(101) surface of α-cristobalite SiO2 with 4.9 Q³ silanols/nm², band of the Si-O stretch of O bonded to Hf and Si (mixed with the Hf-O stretch of O bonded to Hf and Si; one mode per cell) at the reacting site before the step O-HfI3* + H → O-HfI2* + HI (earlier: HfI4 binds at O-H and loses I as HI), in-plane cell area of 1.6 nm² by DFT-PBEsol (remark: not checked against measurements) -> absolute IR intensity A per cell (E-field perpendicular to the surface) 400 km/mol